Simulation summary

At the r2SCAN level, Ti3OsIr (space group Cmcm) shows a bulk modulus of 217 GPa.
At the r2SCAN level, MgB2O4 (space group C2/c) shows a bulk modulus of 71 GPa.
At the r2SCAN level, Ni2Pd6Te (space group Cmmm) shows a bulk modulus of 152 GPa.
At the r2SCAN level, LiBO2 (space group Cc) shows a bulk modulus of 170 GPa.
According to r²SCAN+rVV10, AgZnInSe3 (space group Cm) has a bulk modulus of 58 GPa.
According to r2SCAN, V2FeRuAs2 (space group P2_1/m) has a bulk modulus of 149 GPa.
According to r2SCAN, LiMoCo2B8 (space group Amm2) has a bulk modulus of 247 GPa.
At the r2SCAN level, Ti2MoFe4Sn (space group P4/mmm) shows a bulk modulus of 128 GPa.
According to r2SCAN, Mn3Ru (space group Immm) has a bulk modulus of 128 GPa.
According to r2SCAN, ZrNb3Fe6Ga2 (space group P3m1) has a bulk modulus of 158 GPa.
At the r2SCAN level, ScGaAl2O6 (space group R3) shows a bulk modulus of 221 GPa.
According to r2SCAN, Ag3(HSeO4)(SeO4) (space group P1) has a bulk modulus of 36 GPa.
According to r2SCAN, Ta8MnB18 (space group R-3m) has a bulk modulus of 300 GPa.
At the r2SCAN level, Mn6Cu3Ga (space group P4mm) shows a bulk modulus of 101 GPa.
According to r2SCAN, AlSeF7 (space group P1) has a bulk modulus of 16 GPa.
According to r²SCAN+U, KFe2Ti4O11(OH) (space group C2/m) has a bulk modulus of 102 GPa.
According to r²SCAN+rVV10, MgHfSe3 (space group R-3) has a bulk modulus of 68 GPa.
According to r²SCAN+rVV10, GaO (space group Pbca) has a bulk modulus of 78 GPa.
At the r2SCAN level, cubic perovskite SrCrO3 shows a bulk modulus of 194 GPa. In experiments on SrCrO3 (Pm-3m), the bulk modulus is 178 GPa (perovskite, 298 K, high-pressure x-ray diffraction).
According to r²SCAN+rVV10, TlFeTe2 (space group I-4m2) has a bulk modulus of 35 GPa.
According to r2SCAN, anti-Ruddlesden–Popper Ca4As2O (space group I4/mmm) has a bulk modulus of 62 GPa.
According to PBEsol, Fe4ZnSi3 (space group Im-3m) has a bulk modulus of 250 GPa.
At the r²SCAN+rVV10 level, TiMoCo2Si2 (space group I-42d) shows a bulk modulus of 208 GPa.
At the r2SCAN level, LuNi3H (space group Pm-3m) shows a bulk modulus of 158 GPa.